DFT results

CsSnCl2Br (space group Cm) / PBEsol / hole effective mass (harmonic mean over directions) 0.239 m_e / VRH shear modulus G 5.00 GPa / VRH Young's modulus 13.41 GPa / Poisson's ratio from the Hill-averaged bulk and shear moduli 0.341 / aggregate compressional wave velocity VP 2.358 km/s
KBeSb (space group P63/mmc) / r2SCAN / hole effective mass (harmonic mean over directions) 0.282 m_e
BaScS2F (space group P4/mmm) / mTASK / hole effective mass (harmonic mean over directions) 0.560 m_e
SrCaMgPBi (space group Cmc21) / PBEsol / hole effective mass (harmonic mean over directions) 0.291 m_e / VRH shear modulus G 23.94 GPa / VRH Young's modulus 59.43 GPa / maximum zone-centre vibrational frequency of the computational cell 303.0 1/cm / Poisson's ratio from the Hill-averaged bulk and shear moduli 0.241 / aggregate compressional wave velocity VP 3.916 km/s
Cs4I3F (space group Pm-3m) / LDA (remark: doubtful) / hole effective mass (harmonic mean over directions) 6.115 m_e
InGa6N7 (space group R3m) / r2SCAN / hole effective mass (harmonic mean over directions) 0.586 m_e
K2H2S (space group C2/c) / SCAN+rVV10 (remark: doubtful) / hole effective mass (harmonic mean over directions) 3.323 m_e
Tl2PbI2Cl2 (space group Cm) / PBEsol / hole effective mass (harmonic mean over directions) 0.820 m_e / maximum zone-centre vibrational frequency of the computational cell 158.5 1/cm / enthalpy of mixing ΔH_mix from the C2/m end members Tl2PbI4 and Tl2PbCl4 13.13 meV atom⁻¹
HgZn7S8 (space group P3m1) / r2SCAN / hole effective mass (harmonic mean over directions) 0.618 m_e
In4GaP4Sb (space group Imm2) / TASK (remark: doubtful) / hole effective mass (harmonic mean over directions) 0.205 m_e
Mg3Zn3SnO8 (space group C2/m) / PBEsol (remark: doubtful) / hole effective mass (harmonic mean over directions) 0.795 m_e
KNaCu2Se2 (space group P-3m1) / mTASK / hole effective mass (harmonic mean over directions) 0.323 m_e